{"compound": "Ce₃ZrO₈", "space_group": "Pm3̄m, cubic", "method": "DFT-PBE", "enthalpy of formation [eV per atom]": -3.4}
{"compound": "Li₂VBiO₆", "space_group": "R3, rhombohedral", "method": "revPBE", "enthalpy of formation [eV per atom]": -1.6}
{"compound": "BaSrHf₂O₆", "space_group": "Amm2, orthorhombic", "method": "revPBE", "remark": "doubtful: it includes the strain energy of another functional's geometry", "enthalpy of formation [eV per atom]": -3.1}
{"compound": "Ag₂GeS₃", "space_group": "Cmc2₁, orthorhombic", "method": "DFT-PBEsol", "enthalpy of formation [eV per atom]": -0.2, "experimental value": "formation enthalpy = -198 kJ/mol (298 K, EMF)"}
{"compound": "In₄P₃N", "space_group": "P4̄3m, cubic", "method": "PET-MAD-S 1.6 (machine-learned potential)", "enthalpy of formation [eV per atom]": -0.2}
{"compound": "Zr2GeSiO8", "space_group": "I-4", "method": "AM05", "enthalpy of formation [eV per atom]": -2.8}
{"compound": "La₂YScO₆", "space_group": "R3, rhombohedral", "method": "SevenNet-l3i5+D3(BJ) (machine-learned potential)", "enthalpy of formation [eV per atom]": -3.6}
{"compound": "AuCuSn₂", "space_group": "Pnnm, orthorhombic", "method": "PBE+D3", "enthalpy of formation [eV per atom]": -0.1}